First-principles data

| Compound | Symmetry | Case | Method | Transition-state lanthanum magnetic moment [Bohr magnetons] | Saddle-point relaxation volume [Å3] | Minimum La-Sc distance at the transition state [Å] | Minimum La-Al distance at the transition state [Å] |
|---|---|---|---|---|---|---|---|
| Al3Sc | Pm-3m | La migration by the vacancy mechanism, on Al's site, paired with a vacancy of Al | r2SCAN | 0.0 | 27.2 | 2.87 | 2.90 |